Formula	Space group	Case	Method	Remark	Result
tetragonal P42/nmc HfO2	-	+3% biaxial strain relative to the polar phase's (011) plane, lowest-energy orientation for this phase	PBEsol	not checked against measurements; the tetragonal cell is distorted, and is tetragonal only on average	shortest pseudocubic lattice parameter 5.031 Å; length of the middle pseudocubic axis 5.031 Å; long-axis lattice parameter of the pseudocubic cell 5.385 Å
interstitial H near the interface of SiO2 on Si0.75Ge0.25(110) strained to Si	-	0.6 Å into the Si0.75Ge0.25 from interface 2, bonded to 1 O at charge +1, bonded to 1 Si at charge -1	HSE06	one site in one model; one charge is only metastable; its depth differs with its charge; this method missed its lab check	thermodynamic charge-state transition energy (+1/0) from the valence band top of Si0.75Ge0.25 0.91 eV; depth of the (+1/0) level below the Si0.75Ge0.25 conduction band minimum -0.01 eV; trap energy E_T − E_V for the +1/0 transition, with respect to the a-SiO2 valence band 4.77 eV; thermodynamic transition level (+1/0), energy below the conduction band minimum of amorphous SiO2 2.70 eV
vanadium–osmium neutral-atom pair in isolation	-	lowest-energy electronic solution found, head-on encounter, energy as E_CM	scalar-relativistic Hartree-Fock	not checked against measurements; lacks spin-orbit coupling, which matters here	closest-approach distance at 10 eV 1.543 Å; closest-approach distance at 30 eV 1.298 Å; closest-approach distance at 100 eV 1.056 Å
ruthenium aluminide	No. 221	vacancies created by randomly removing Ru atoms, c = 2.8/100 per lattice site, or 6% relative to Ru sites only	PBEsol	-	shortest Ru–Ru distance 2.92 Å; smallest separation between any ruthenium atom and its nearest aluminum neighbour 2.54 Å; shortest Al–Al distance 2.87 Å
Ir(Me-amd)(CO)2 adsorbed on Si-terminated IrSi(011) (axes b < a < c)	-	Me-amd: N,N'-dimethylacetamidinate	rev-vdW-DF2	-	ΔE_ZPE,ads 0.04 eV; net adsorbate charge (Bader partitioning of the electron density) -1.05 e; ΔWF on adsorption, 1.57 nm² per adsorbate -0.74 eV; largest harmonic frequency of the adsorbed species 3084 cm-1
solid C8H20Sb2 (SMILES C[CH2][Sb]([CH2]C)[Sb]([CH2]C)[CH2]C)	-	molecular crystal, space group P-1, Z = 2 in the primitive cell	rev-vdW-DF2	this method missed its lab check on differences between like compounds; probably too high, as the crystal has no thermal expansion or disorder; the crystal's bond lengths may be wrong, to judge by measurements	sublimation entropy ΔS_sub at 298 K and 1 bar 232 J/(mol K)
RhCl(CO) adsorbed on Rh(111) precovered with 4.0 I per nm²	-	1.01 nm² cell	RPBE//rev-vdW-DF2	the same calculation in rev-vdW-DF2 missed its lab check on clean surfaces	formation energy with Rh(s), CH4(g), H2O(g), HCl(g) and H2(g) as reference species 1.83 eV; change in adsorbate binding energy from the clean surface (positive = weakened, negative = strengthened) 0.70 eV
aqueous [VOF5]²⁻	-	octahedral, singlet	ωB97M-V/SMD//B3LYP-D4 with no outer waters	-	net atomic charge of vanadium from intrinsic atomic orbitals 1.65 e; ⟨q_IAO⟩ of the F ligands -0.63 e; net charge on the oxo O atom from IAO population analysis -0.50 e
amorphous In-Ga mixed oxide with a molar In-to-Ga ratio of 1:1	-	O atom (bonded to 1 In and 3 Ga; 3.75 Å from the defect) at interstitial H (charge +1; as a hydroxyl; nearest metals In at 2.7 Å, In at 2.7 Å, In at 2.7 Å, Ga at 3.0 Å and In at 3.3 Å)	r²SCAN	such values missed their lab check; a learned potential made the glass	oxygen-17 quadrupolar coupling C_Q -3.40 MHz; η (EFG) 0.66
gas-phase reaction HN(CH3)2 + Si(OH)(OSiH3)3 → H2O + Si(OSiH3)3(N(CH3)2)	-	second reactant: a molecular model of a lone silanol; surface modeled: silica	PW6B95-D3(BJ)//ωB97X-D3(BJ)	not checked against measurements	relative enthalpy ΔH of the singlet TS in step 1 of 2 at 298 K (separated reactants as zero) 86.5 kJ/mol
Pd3Pb2As	Cmc21	r2SCAN structure, axes c < b < a	LAK	-	Sharvin conductance per unit area through the (001) plane 0.320 ×10¹⁵ S/m²; Sharvin conductance per unit area through the (100) plane 0.290 ×10¹⁵ S/m²; Sharvin conductance per unit area through the (010) plane 0.300 ×10¹⁵ S/m²; Sharvin conductance per unit area through the (110) plane 0.313 ×10¹⁵ S/m²; Sharvin conductance per unit area through the (101) plane 0.316 ×10¹⁵ S/m²; Sharvin conductance per unit area through the (011) plane 0.321 ×10¹⁵ S/m²
SnCl4 on NH-terminated TiN(111), with 1 ML NH in the next-layer N sites	-	adsorbed as the whole molecule, 1.08 per square nanometre	r2SCAN+rVV10	an idealized termination; at best metastable, as a reacted form is lower in r2SCAN+rVV10	adsorption-induced deformation energy of the surface 0.52 eV; adsorbate distortion energy 4.56 eV; adsorbate-surface interaction energy relative to the deformed fragments -6.57 eV; non-local dispersion part of the adsorption energy -0.52 eV; zero-point vibrational energy difference upon adsorption -0.02 eV; highest adsorbate harmonic frequency 232 cm-1
alpha-quartz SiO2	P3221	Ga on Si's site next to interstitial H, charge 0, atom: Ga with 4 O at 1.77 to 1.99 Å, part of the defect	PBEsol ΔSCF on r2SCAN geometries	such values missed their lab check, which had only other elements	Ga 2p XPS chemical shift vs. Ga on the Si site (q = -1) 1.69 eV
CH2CH* → C2H2* + H* on the Si-terminated TaSi2(10-12) surface	-	-	r2SCAN+rVV10//rev-vdW-DF2	not checked against measurements	reaction energy with each species adsorbed separately 0.00 eV
gas-phase dissociative electron attachment e⁻ + Pd(allyl)(NH2) → Pd(allyl) + NH2⁻	-	-	ωB97M-V//ωB97X-D3(BJ)	not checked against measurements; unsure, as CCSD(T) disagrees	0 K thermochemical threshold energy 2.06 eV
amorphous mixed oxide of indium, gallium and zinc in the atomic proportions 10:1:1	-	O atom (bonded to 4 In; 3.61 Å from the defect) at an O vacancy (charge 0; the missing O was bonded to 3 In; nearest metals In at 1.8 Å, In at 1.8 Å, In at 3.0 Å, In at 3.2 Å and In at 3.5 Å)	r²SCAN	such values missed their lab check; a learned potential made the glass	oxygen-17 quadrupolar coupling C_Q 3.16 MHz; η (EFG) 0.68